PBEsol run on orthorhombic MoPt₂ (110) surface [Immm], 9.0-Å-thick slab finished: work function Φ = 5.33 eV
HSE06 run on rhombohedral BrSbSr₂ (112̄0) surface [R3̄m], 11.9-Å-thick slab finished: calculated E_g^dir = 1.263 eV
r2SCAN run on tetragonal Cu₂NiV [I4̄m2] finished: density of states within about 0.4 eV of the Fermi energy = 0.784 states/eV per atom, electron spin polarization in an energy window around E_F = 38.23 %, maximum spin magnetic moment on a single atom = 1.277 μ_B
r2SCAN run on trigonal As₃Ga₂In₄Sb₃ [P3m1], neutral Sb-site vacancy (V_Sb) (site 2 of 3), 36-site supercell finished: calculated occupied-unoccupied gap = 0.000 eV
SevenNet-0 (machine-learned potential) run on La5P4S [I4/mmm], (100) surface, 8.4 Å film finished: E_surf = 1.06 J/m²
HSE06 run on monoclinic B₄Ti₃ [C2/m], Sn replacing Ti (Sn_Ti) (7-fold site), 1 out of 15 finished: substitution energy = 4.01 eV
r2SCAN run on Mo2CuAl9 [P312], neutral Al vacancy (site 3 of 4), 36-atom cell, from the pure elements finished: energy of formation = 2.09 eV
PET-MAD-S 1.6 (machine-learned potential) run on Rh3Pt [I4/mmm], (100) surface, 9.5 Å film finished: E_surf = 2.54 J/m²
LDA run on cubic gold (Au) [Im3̄m] finished: density of states within about 0.4 eV of the Fermi energy = 0.251 states/eV per atom
r2SCAN+rVV10 run on FeNi6 [R-3], (10-11) surface, 8.2 Å film finished: work function Φ = 4.52 eV
PBEsol run on hexagonal HIOSr (112̄0) surface [P6₃mc], 8.4-Å-thick slab finished: ionization energy = 5.77 eV
HSE06 run on tetragonal Ge₂Ni₂Np [I4/mmm] (remark: not the ground state) finished: density of states within about 0.2 eV of the Fermi energy = 0.482 states/eV per atom, electron spin polarization in an energy window around E_F = -7.25 %, maximum spin magnetic moment on a single atom = 3.244 μ_B
GAM run on triclinic GeSi₇Sn₄ [P1], Bi replacing Sn (Bi_Sn) (site 2 of 4), 1 out of 12 finished: density of states within about 0.4 eV of the Fermi energy = 0.148 states/eV per atom
r2SCAN run on monoclinic GaMoO₃ [C2/c] (remark: not the ground state; doubtful) finished: directionally averaged hole effective mass (harmonic mean) = 4.636 m0
r2SCAN+rVV10 run on rhombohedral AsSnTe₃ [R3m], ultrathin sheet, 2-layer-thick film finished: calculated bandgap energy = 0.00 eV
PBEsol run on monoclinic AuCaGa (001) surface [C2/m], 10.7-Å-thick slab finished: density of states within about 0.2 eV of the Fermi energy = 0.420 states/eV per atom
PBEsol run on tetragonal AsRh₂SiSr [I4mm] finished: elastic stiffness constant C33 = 110.9 GPa, elastic stiffness constant C44 = 72.81 GPa, Poisson's ratio (Hill) = 0.235, longitudinal sound speed in the polycrystalline material = 4.960 km s⁻¹, aggregate shear-wave velocity V_S = 2.917 km s⁻¹, θ_D from elastic constants = 368.3 K
AM05 run on orthorhombic N₃Ti₅V [Cmmm], Ta replacing vanadium (Ta_V), 1 out of 4 finished: density of states within about 0.4 eV of the Fermi energy = 0.534 states/eV per atom
HISS run on hexagonal Ca₃InO (112̄0) surface [P6₃/mmc], 10.2-Å-thick slab finished: work function Φ = 3.43 eV
r2SCAN run on Hf4TiVN4 [Cm] finished: formation energy = -1.56 eV atom⁻¹
r2SCAN+D3(BJ)-ATM run on tetragonal Br₄Rb₂Se [I4/mmm], Te replacing Br (Te_Br), 1 out of 16 finished: net μ_spin per cell = 1 μ_B, maximum spin magnetic moment on a single atom = 0.291 μ_B
BEEF-vdW run on orthorhombic zinc selenite (ZnSeO₃) [Pnma] finished: calculated width of the largest electronic gap close to E_F = 3.784 eV, calculated occupied-unoccupied gap = 3.784 eV
HSE06 run on W2MoCrN4 [P-6m2], (11-20) surface, 4.2 Å film (remark: doubtful: it includes the strain energy of another functional's geometry) finished: E_surf = 2.38 J/m²
HSE06 run on orthorhombic BaInP (100) surface [Pnma], 11.4-Å-thick slab finished: density of states within about 0.2 eV of the Fermi energy = 0.314 states/eV per atom
PBEsol run on La2RhSn4 [Amm2] finished: density of states within about 0.2 eV of the Fermi energy = 0.559 states/eV per atom, isotropic shear modulus μ (Hill approximation) = 34.05 GPa, Young's modulus E in the Hill approximation = 88.36 GPa, Poisson's ratio (Hill) = 0.297, longitudinal sound speed in the polycrystalline material = 3.888 km s⁻¹, aggregate shear-wave velocity V_S = 2.088 km s⁻¹
PBEsol run on hexagonal CaHf₃N₄ [P6₃/mmc], neutral native N interstitial (Nᵢ), 48-atom cell, μ_i = μ_i(pure element) finished: energy of formation = 2.30 eV
PBEsol run on TaMo7 [R-3m], (10-10) surface, 5.1 Å film finished: work function Φ = 4.16 eV
PBEsol run on tetragonal Bi₂MgSr [I4/mmm] finished: calculated bandgap energy = 0.00 eV
r2SCAN+D3(BJ) run on trigonal CuO₆SrTe [P312], neutral Li interstitial (Liᵢ), 27-atom cell, μ_i = μ_i(pure element) finished: energy of formation = -4.19 eV
r2SCAN run on trigonal Pt₃Si₃Ti₂Zr [P3m1], As replacing Si (As_Si) (site 1 of 3), 1 out of 12 finished: length of lattice vector a = 4.211 Å, cell length c = 10.35 Å, mean distance between the dopant and its 4 nearest neighbours = 2.608 Å, change in average atomic volume = 0.500 %
r2SCAN run on cubic AgCu₄Dy [F4̄3m], In replacing Ag (In_Ag), 1 out of 4 (remark: doubtful: the cells may be in different spin or electronic states, so their differences needn't come from the stated change) finished: density of states within about 0.4 eV of the Fermi energy = 0.767 states/eV per atom, electron spin polarization in an energy window around E_F = -43.81 %, net μ_spin per cell = 20.25 μ_B, maximum spin magnetic moment on a single atom = 4.805 μ_B
PBEsol run on orthorhombic AsBiSr₃ (100) surface [Pmmn], 7.2-Å-thick slab finished: E_surf = 0.73 J/m²